Simulation summary

Compound; Symmetry; Theory; Result
WCrAl; P3m1; r2SCAN with spin–orbit coupling; "μ_orb of W (spins ∥ c) 0.000 Bohr magnetons; μ_orb of Cr (spins ∥ c) 0.001 Bohr magnetons; orbital magnetic moment of tungsten with spins along the a axis -0.022 Bohr magnetons"
MnCo₂GaN; P4/mmm; r2SCAN with spin–orbit coupling; orbital magnetic moment of gallium with spins along the a axis -0.002 Bohr magnetons